{"compound": "SrPbCu2As2", "space_group": "P-3m1", "method": "GGA-PBEsol", "volume per atom [Å3/atom]": 21.2}
{"compound": "Cu2InGaTe4", "space_group": "Pmm2", "method": "GGA-PBEsol", "volume per atom [Å3/atom]": 28.1}
{"compound": "In3Ga2As3Sb2", "space_group": "I-4m2", "system": "-0.8% uniaxial strain along [100]", "method": "r²SCAN", "volume per atom [Å3/atom]": 28.6}
{"compound": "RuPtAl2", "space_group": "Fmm2", "method": "PET-MAD-S 1.6 (machine-learned potential)", "volume per atom [Å3/atom]": 13.7}